DFT results

Q: What does PET-MAD-S 1.6 (machine-learned potential) give for a Ga_Ti center (11-fold site) in Ti (titanium) in #191 (sublattice concentration 1/36)?
A: The substitution energy is -0.99 eV.

Q: What does DFT-HSE06 give for a Mg_Nb center in Ba3SrNb2O9 in #164 (sublattice concentration 1/4) (remark: doubtful: a label or description may not fit the structure that was computed)?
A: The ⟨d⟩ from the doped site to its 3 NNs is 2.028 angstrom.

Q: What does DFT-PBEsol give for the (100) surface of Ru3Ir in Imm2 (4.1 Å film)?
A: The density of electronic states g(E) within roughly 0.2 eV on either side of the Fermi level is 1.732 states/eV per atom.

Q: What does DFT-r2SCAN give for the (100) surface plane of TaFePt2 in #139 (d_slab = 7.7 Å)?
A: The density of electronic states g(E) within roughly 0.2 eV on either side of the Fermi level is 0.852 states/eV per atom, the spin polarization around the Fermi energy is -18.68 % and the maximum site-projected spin moment is 3.238 μ_B.

Task: estimate the DFT-HSE06 result for the (100) surface of GaAl4PAs4 in Imm2 (8.0 Å film).
Answer: calculated lowest direct band-gap energy E_dir 1.926 eV

Task: estimate the PBEsol+DMFT result for CrMnFeNi5 in #71.
Answer: highest long-lived on-site d-electron moment in the paramagnetic (PM) phase 2.963 μ_B and max. instantaneous d moment 3.272 μ_B

Task: estimate the r2SCAN+SOC result for the (110) surface of Sc4RhPd3 in P4/mmm (6.8 Å film) (remark: doubtful).
Answer: density of electronic states g(E) within roughly 0.2 eV on either side of the Fermi level 0.670 states/eV per atom

Q: What does DFT-r2SCAN give for the (110) surface plane of YScN2 in #141 (d_slab = 6.6 Å)?
A: The E_vac − E_VBM is 3.16 eV.

Q: What does DFT-r2SCAN give for a Cd_Bi center (8-fold site) in CaRhBi2 in #129 (sublattice concentration 1/16)?
A: The density of electronic states g(E) within roughly 0.4 eV on either side of the Fermi level is 0.555 states/eV per atom.

Task: estimate the DFT-PBEsol result for the (110) surface plane of TaIrZn2 in #216 (d_slab = 13.1 Å) (remark: doubtful: the cells may differ in a second way, such as a distortion that only some of them made, so their differences needn't come from the stated change).
Answer: surface formation energy 2.07 J m⁻²

Task: estimate the DFT-r2SCAN result for the (110) surface plane of MgLaNiAl in #36 (d_slab = 4.0 Å).
Answer: work function Φ 3.41 eV

Q: What does DFT-r2SCAN give for a neutral V_Sr center (16-fold site) in SrPt3 in #166 (supercell of 36 atoms, under platinum-rich conditions)?
A: The E_f is 0.21 eV.